First-principles data

According to r2SCAN+rVV10, triclinic AgP15 (space group No. 2) has a one-dimensional rms displacement of Ag atoms at 0 K of 0.051 Å and a one-dimensional rms displacement of P atoms at 0 K of 0.053 Å.
At the DFT-r2SCAN level, BiInO4 (space group P2/c) (at 600 K) shows a phonon thermal conductivity in the a direction inside one 100 nm grain of 4.1 W m⁻¹ K⁻¹, a b-axis lattice thermal conductivity of a single 100 nm grain of 3.2 W m⁻¹ K⁻¹ and a lattice thermal conductivity along the c axis within a single 100 nm grain of 4.3 W m⁻¹ K⁻¹.
According to DFT-r2SCAN, KAgF4 (space group I4/mcm) has a frequency of the strongest IR mode of 583 1/cm, an integrated IR intensity (strongest peak) of 305 km/mol, a total infrared intensity of 821 km/mol and a wavenumber of the highest-lying longitudinal polar phonon of 630 1/cm.
According to DFT-r2SCAN, tetragonal LiSrN (space group No. 131) has a static k value of 12.